Compound; Space group; Case; Functional; Remark; Result
gallium zinc oxide (amorphous, 5 Ga per 1 Zn); -; "Ga atom (bonded to 4 O; 3.42 Å from the defect) at interstitial H (charge +1; as a hydroxyl; nearest metals Ga at 2.5 Å, Ga at 2.5 Å, Ga at 2.8 Å, Zn at 3.1 Å and Zn at 3.3 Å)"; DFT-r2SCAN; "such values missed their lab check; a learned potential made the glass"; "quadrupole coupling C_Q of ⁷¹Ga 20.7 MHz; field-gradient asymmetry η 0.10"
acid hydrolysis of the Nb–O bond in the Nb2O5 cluster model NbO(OH)2-ONbO(OH)2 by aqueous H3O⁺; -; 3 additional explicit water molecules, 1 M etchant, hydrolysis; PBE0-D3(BJ)/SMD//B3LYP-D4; "this method missed its lab check; the metal has fewer neighbors than in many solids, so may react far more easily than its film; the metal may hold too few waters; ωB97M-V's barriers on metals are below measured ones; forms with a further bridge, which can be much lower, were left out"; "Gibbs energy barrier at 25 °C (largest rise from the reactants or any minimum reached first) 25.0 kJ/mol; log10 of the Eyring rate per bond in s⁻¹ (25 °C, 1 mol/L of etchant) 8.4"
hydroxylated α-Al2O3(0001) surface with 15.3 bridging OH groups per nm²; -; band of the O-H stretch of OH bonded to two Al (2 modes per cell) at the reacting site after the step O-H* + O-SiMe2(NMe2)* → (O)2SiMe2* + HNMe2 (earlier: SiMe2(NMe2)2 binds at O-H and loses NMe2 as HNMe2), cell covering 1.4 square nanometres; r2SCAN+rVV10; "such values missed their lab check in r2SCAN+rVV10; the product may have lower forms"; "harmonic wavenumber of the band's lowest mode 3852 cm-1; harmonic wavenumber of the band's highest mode 3868 cm-1"
HfZrO4; Pc; Sc on Hf's site next to Sr on Hf's site, polar orthorhombic phase, Hf and Zr in alternate (001) planes, charge 0, spin 1/2, about C1 symmetry, nucleus: O with 1 O at 2.08 Å, 2 Zr at 2.19 to 2.32 Å and 2 Hf at 2.20 to 2.25 Å, 2.08 Å from the atom with the most spin; DFT-HSE06; a lower, rearranged state exists; "isotropic ¹⁷O hyperfine coupling a -73.8 MHz; axial ¹⁷O hyperfine coupling b (A∥ = a + 2b) -57.0 MHz; quadrupole coupling eQVzz/h of ¹⁷O -5.23 MHz; field-gradient asymmetry η 0.27; net spin on the atom (in its Voronoi cell) 0.344 electrons; net s spin on the atom (in its PAW sphere) 0.011 electrons"
Mg/Ti co-substituted wurtzite GaN with cation-site fractions of 16.7% Mg and 16.7% Ti; -; (0001) monodomain film, in-plane biaxial strain +2%, a single quasi-random Ga32Mg8Ti8N48 configuration; r2SCAN+rVV10; this method missed its lab check; piezoelectric constant d33,f of a clamped film (along its normal) 6.67 pm/V
reactant complex (RC) for the ligand-exchange reaction IrCl3 + SiH2I2 → IrCl2I + SiH2ClI in the gas phase; -; triplet spin state; ωB97X-D3(BJ); -; "Ir-Cl distance (bond that the reaction breaks) 2.27 Å; Ir-Cl Mayer bond order (bond that the reaction breaks) 0.93; Si-I distance (bond that the reaction breaks) 2.45 Å; Si-I Mayer bond order (bond that the reaction breaks) 1.05; Ir-I distance (bond that the reaction forms) 2.82 Å; Ir-I Mayer bond order (bond that the reaction forms) 0.41"
dimerized Si0.5Ge0.5(100)-(2×1) with all dimer atoms singly capped by hydrogen; -; "etch step (*Ge)SiH3 + *Ge-H → *Ge + *Ge + SiH4(g) (SiH4 leaving, with a neighbour's H; once the site has reacted with 2 H2), at the Si atom initially coordinated to three H at 1.48, 1.48 and 1.49 Å and one Ge at 2.39 Å, breaking the 2.39 Å bond, 1.22 nm² supercell"; r2SCAN+rVV10; "its k-points omit Γ, so the gap may be too wide; one random arrangement of the alloy"; "computed gap of the thin slab with its surface states (before the step) 1.77 eV; computed gap of the thin slab with its surface states (at the transition state) 0.55 eV"
N substituting for O near the SiO2/GaN interfaces on both polar faces; -; 1.3 Å from the Ga-face GaN (0001) interface (interface 1) into the amorphous SiO2, bonded to 1 Ga + 1 Si; DFT-r2SCAN; "one site in one model; a metastable level in HSE06; includes a wider rearrangement of the stack; not converged with the cell's size; the same calculation in HSE06 missed its lab check"; transition level above valence band of GaN (+3/+2) 0.88 eV